ζ-Mn₂N by r2SCAN -> theoretical density 6.12 g/cm³ [observed: Mn2N (phase not stated): density 6.51 g/cm³ (X-ray)]